First-principles data

Crystal  Case  Theory  Remark  Result
clean rutile SnO2 (110) surface  ordered monolayer of the carboxylic acid C9H18O2 (R-COOH → RCOO* + H*, R = octyl, H* on a surface anion), 3.11 molecules per nm², 2 per cell  BEEF-vdW on rev-vdW-DF2 geometries  not checked against measurements; sensitive to the slab's thickness  ΔE_rxn per molecule (vs uncoated surface + gas, negative if favourable) -2.57 eV
bare RuAl(110)  ordered monolayer of the amine C10H6F17N (R-NH2 → RNH2*, R = 1H,1H,2H,2H-perfluorodecyl), 3.19 molecules per nm², 2 per cell  optB88-vdW on rev-vdW-DF2 geometries  not checked against measurements; r2SCAN+rVV10's magnetism here may be an artefact  ΔE_rxn per molecule (vs uncoated surface + gas, negative if favourable) -2.25 eV
(111) face of bare platinum  ordered monolayer of the phosphonic acid C12H27O3P (R-PO(OH)2 → RPO3H* + ½ H2, R = dodecyl), 5 molecules per nm², 1 per cell  BEEF-vdW on rev-vdW-DF2 geometries  not checked against measurements; includes a rearrangement of the surface  ΔE_rxn per molecule (vs uncoated surface + gas, negative if favourable) -0.84 eV
bare WC(0001), ending in W  ordered monolayer of the amine C8H19N (R-NH2 → RNH2*, R = octyl), 5.47 molecules per nm², 2 per cell  optB88-vdW on rev-vdW-DF2 geometries  not checked against measurements  ΔE_rxn per molecule (vs uncoated surface + gas, negative if favourable) -1.86 eV
clean AlN(10-10) surface  ordered monolayer of the carboxylic acid C7HF5O2 (R-COOH → RCOO* + H*, R = pentafluorophenyl, H* on a surface anion), 2.59 molecules per nm², 2 per cell  BEEF-vdW on rev-vdW-DF2 geometries  not checked against measurements  ΔE_rxn per molecule (vs uncoated surface + gas, negative if favourable) -4.65 eV
bare tetragonal SrTiO3(001), TiO2-ended  ordered monolayer of the amine C6H7N (R-NH2 → RNH2*, R = phenyl), 2.2 molecules per nm², 2 per cell  r2SCAN+rVV10 on rev-vdW-DF2 geometries  not checked against measurements  ΔE_rxn per molecule (vs uncoated surface + gas, negative if favourable) -1.49 eV
(110) face of bare molybdenum  ordered monolayer of the carboxylic acid C8H8O2 (R-COOH → RCOO* + ½ H2, R = benzyl), 4.77 molecules per nm², 2 per cell  rev-vdW-DF2  not checked against measurements; a carboxylate has bent over, and binds through its carbon too  ΔE_rxn per molecule (vs uncoated surface + gas, negative if favourable) -2.67 eV; areal reaction energy ΔE/A (uncoated surface and gas as reference, ΔE < 0 favorable) -12.7 eV/nm²
bare GaN(10-10)  ordered monolayer of the phosphonic acid C11H26NO3P (R-PO(OH)2 → RPO3H* + H*, R = 11-aminoundecyl, H* on a surface anion), 3.04 molecules per nm², 1 per cell  rev-vdW-DF2  not checked against measurements; protons moved, so the layer isn't quite the equation's product  ΔE_rxn per molecule (vs uncoated surface + gas, negative if favourable) -6.02 eV; areal reaction energy ΔE/A (uncoated surface and gas as reference, ΔE < 0 favorable) -18.3 eV/nm²
pristine (001) facet of monoclinic-phase ZrO2  ordered monolayer of the amine C10H6F17N (R-NH2 → RNH2*, R = 1H,1H,2H,2H-perfluorodecyl), 2.48 molecules per nm², 2 per cell  BEEF-vdW on rev-vdW-DF2 geometries  not checked against measurements; the surface may rebuild to a lower form; includes a rearrangement of the surface  ΔE_rxn per molecule (vs uncoated surface + gas, negative if favourable) -1.91 eV
bare wurtzite ZnO(10-10)  ordered monolayer of the phosphonic acid C12H24F3O3P (R-PO(OH)2 → RPO3H* + H*, R = 12,12,12-trifluorododecyl, H* on a surface anion), 3.98 molecules per nm², 2 per cell  optB88-vdW on rev-vdW-DF2 geometries  not checked against measurements; protons moved, so the layer isn't quite the equation's product  ΔE_rxn per molecule (vs uncoated surface + gas, negative if favourable) -4.39 eV
(111) face of bare silver  ordered monolayer of the phosphonic acid C11H25O4P (R-PO(OH)2 → RPO3H* + ½ H2, R = 11-hydroxyundecyl), 3.47 molecules per nm², 1 per cell  optB88-vdW on rev-vdW-DF2 geometries  not checked against measurements  ΔE_rxn per molecule (vs uncoated surface + gas, negative if favourable) -2.51 eV
(0001) face of bare rhenium  ordered monolayer of the carboxylic acid C7H6O2 (R-COOH → RCOO* + ½ H2, R = phenyl), 4.36 molecules per nm², 2 per cell  optB88-vdW on rev-vdW-DF2 geometries  not checked against measurements; a ring has leant over, and binds through its carbons  ΔE_rxn per molecule (vs uncoated surface + gas, negative if favourable) -1.81 eV
(0001) face of bare titanium  ordered monolayer of the phosphonic acid C4H11O3P (R-PO(OH)2 → RPO3H* + ½ H2, R = butyl), 3.37 molecules per nm², 1 per cell  BEEF-vdW on rev-vdW-DF2 geometries  not checked against measurements; r2SCAN+rVV10's magnetism here may be an artefact; a packing that reacted further is lower, so the layer may not last; without spin, though the layer may be magnetic  ΔE_rxn per molecule (vs uncoated surface + gas, negative if favourable) -3.66 eV
bare Rh(111)  ordered monolayer of the amine C6H7N (R-NH2 → RNH2*, R = phenyl), 4.02 molecules per nm², 2 per cell  BEEF-vdW on rev-vdW-DF2 geometries  not checked against measurements  ΔE_rxn per molecule (vs uncoated surface + gas, negative if favourable) -0.62 eV; work function of the bare surface 5.36 eV
(111) face of bare iridium  ordered monolayer of the sulfonic acid C18H38O3S (R-SO3H → RSO3* + ½ H2, R = octadecyl), 4.49 molecules per nm², 2 per cell  optB88-vdW on rev-vdW-DF2 geometries  not checked against measurements; a thicker slab probably binds a little more strongly  ΔE_rxn per molecule (vs uncoated surface + gas, negative if favourable) -3.14 eV
(111) face of bare nickel  ordered monolayer of the thiol C11H22S (R-SH → RS* + ½ H2, R = undec-10-enyl), 5.5 molecules per nm², 2 per cell  BEEF-vdW on rev-vdW-DF2 geometries  not checked against measurements  ΔE_rxn per molecule (vs uncoated surface + gas, negative if favourable) -1.84 eV; work function of the bare surface 5.28 eV
(110) face of bare tantalum  ordered monolayer of the amine C8H19N (R-NH2 → RNH2*, R = octyl), 4.35 molecules per nm², 1 per cell  r2SCAN+rVV10 on rev-vdW-DF2 geometries  not checked against measurements  ΔE_rxn per molecule (vs uncoated surface + gas, negative if favourable) -1.64 eV; work function of the bare surface 5.01 eV
(111) face of bare palladium  ordered monolayer of the thiol C10H5F17S (R-SH → RS* + ½ H2, R = 1H,1H,2H,2H-perfluorodecyl), 2.54 molecules per nm², 1 per cell  rev-vdW-DF2  not checked against measurements; r2SCAN+rVV10's magnetism here may be an artefact  ΔE_rxn per molecule (vs uncoated surface + gas, negative if favourable) -2.35 eV; areal reaction energy ΔE/A (uncoated surface and gas as reference, ΔE < 0 favorable) -6.0 eV/nm²; work function of the bare surface 5.57 eV
(0001) face of bare ruthenium  ordered monolayer of the carboxylic acid C12H22O2 (R-COOH → RCOO* + ½ H2, R = undec-10-enyl), 4.54 molecules per nm², 2 per cell  optB88-vdW on rev-vdW-DF2 geometries  not checked against measurements  ΔE_rxn per molecule (vs uncoated surface + gas, negative if favourable) -2.60 eV
hydroxylated monoclinic HfO2(001), with 7.6 bridging OH per nm²  ordered monolayer of the aminosilane C12H29NSi (O-H* + R-SiMe2(NMe2) → O-SiMe2R* + HNMe2, R = octyl), 2.53 molecules per nm², 2 per cell  rev-vdW-DF2  not checked against measurements  ΔE_rxn per molecule (vs uncoated surface + gas, negative if favourable) -1.26 eV; areal reaction energy ΔE/A (uncoated surface and gas as reference, ΔE < 0 favorable) -3.2 eV/nm²
bare ZrN(100)  ordered monolayer of the amine C18H39N (R-NH2 → RNH2*, R = octadecyl), 3.18 molecules per nm², 1 per cell  r2SCAN+rVV10 on rev-vdW-DF2 geometries  not checked against measurements  ΔE_rxn per molecule (vs uncoated surface + gas, negative if favourable) -2.57 eV; work function of the bare surface 2.28 eV
β-phase Si3N4(0001) (areal densities: OH 6.0 nm⁻², NH 6.0 nm⁻²)  ordered monolayer of the silanetriol C7H10O3Si (O-H* + R-Si(OH)3 → O-Si(OH)2R* + H2O, R = benzyl), 2 molecules per nm², 1 per cell  optB88-vdW on rev-vdW-DF2 geometries  not checked against measurements; the silanes aren't cross-linked; the uncoated surface has a lower, rebuilt form  ΔE_rxn per molecule (vs uncoated surface + gas, negative if favourable) -1.18 eV
theta-TaN(0001) terminated by Ta  ordered monolayer of the amine C4H11N (R-NH2 → RNH2*, R = butyl), 4.48 molecules per nm², 1 per cell  rev-vdW-DF2  not checked against measurements; the uncoated surface has a lower, rebuilt form  ΔE_rxn per molecule (vs uncoated surface + gas, negative if favourable) -1.39 eV; areal reaction energy ΔE/A (uncoated surface and gas as reference, ΔE < 0 favorable) -6.2 eV/nm²
bare Cu(110)  ordered monolayer of the carboxylic acid C11H5F17O2 (R-COOH → RCOO* + ½ H2, R = 1H,1H,2H,2H-perfluorodecyl), 3.19 molecules per nm², 2 per cell  rev-vdW-DF2  not checked against measurements; a thicker slab binds a little more weakly  ΔE_rxn per molecule (vs uncoated surface + gas, negative if favourable) -1.67 eV; areal reaction energy ΔE/A (uncoated surface and gas as reference, ΔE < 0 favorable) -5.3 eV/nm²
clean rutile GeO2 (110) surface  ordered monolayer of the thiol C8H18S (R-SH → RS* + H*, R = octyl, H* on a surface anion), 2.8 molecules per nm², 1 per cell  BEEF-vdW on rev-vdW-DF2 geometries  not checked against measurements; sensitive to the slab's thickness  ΔE_rxn per molecule (vs uncoated surface + gas, negative if favourable) -1.61 eV
clean NiAl(110) surface  ordered monolayer of the thiol C11H24S (R-SH → RS* + ½ H2, R = undecyl), 3.46 molecules per nm², 2 per cell  optB88-vdW on rev-vdW-DF2 geometries  not checked against measurements  ΔE_rxn per molecule (vs uncoated surface + gas, negative if favourable) -2.40 eV
OH-terminated α-Al2O3(0001) with a bridging OH density of 15.3 nm⁻²  ordered monolayer of the aminosilane C15H35NOSi (O-H* + R-SiMe2(NMe2) → O-SiMe2R* + HNMe2, R = 11-hydroxyundecyl), 2.56 molecules per nm², 2 per cell  optB88-vdW on rev-vdW-DF2 geometries  not checked against measurements  ΔE_rxn per molecule (vs uncoated surface + gas, negative if favourable) -1.61 eV
bare hexagonal La2O3(0001)  ordered monolayer of the thiol C4H10S (R-SH → RS* + H*, R = butyl, H* on a surface anion), 4.99 molecules per nm², 2 per cell  rev-vdW-DF2  not checked against measurements; includes a rearrangement of the surface  ΔE_rxn per molecule (vs uncoated surface + gas, negative if favourable) -1.18 eV; areal reaction energy ΔE/A (uncoated surface and gas as reference, ΔE < 0 favorable) -5.9 eV/nm²
(110) face of bare niobium  ordered monolayer of the carboxylic acid C7H6O2 (R-COOH → RCOO* + ½ H2, R = phenyl), 3.72 molecules per nm², 2 per cell  rev-vdW-DF2  not checked against measurements; a carboxylate has bent over, and binds through its carbon too  ΔE_rxn per molecule (vs uncoated surface + gas, negative if favourable) -3.43 eV; areal reaction energy ΔE/A (uncoated surface and gas as reference, ΔE < 0 favorable) -12.8 eV/nm²
(0001) face of bare cobalt  ordered monolayer of the phosphonic acid C12H11O3P (R-PO(OH)2 → RPO3H* + ½ H2, R = biphenyl-4-yl), 3.17 molecules per nm², 1 per cell  BEEF-vdW on rev-vdW-DF2 geometries  not checked against measurements  ΔE_rxn per molecule (vs uncoated surface + gas, negative if favourable) -1.70 eV; work function of the bare surface 5.13 eV
bare tetragonal W2N(001), of the β-Mo2N type  ordered monolayer of the thiol C10H5F17S (R-SH → RS* + ½ H2, R = 1H,1H,2H,2H-perfluorodecyl), 2.18 molecules per nm², 2 per cell  r2SCAN+rVV10 on rev-vdW-DF2 geometries  not checked against measurements; the uncoated surface has a lower, rebuilt form  ΔE_rxn per molecule (vs uncoated surface + gas, negative if favourable) -3.17 eV
clean rutile TiO2 (110) surface  ordered monolayer of the phosphonic acid C11H23O3P (R-PO(OH)2 → RPO3H* + H*, R = undec-10-enyl, H* on a surface anion), 5.23 molecules per nm², 2 per cell  r2SCAN+rVV10 on rev-vdW-DF2 geometries  not checked against measurements; sensitive to the slab's thickness; not every molecule is bonded to the surface; protons moved, so the layer isn't quite the equation's product  ΔE_rxn per molecule (vs uncoated surface + gas, negative if favourable) -2.88 eV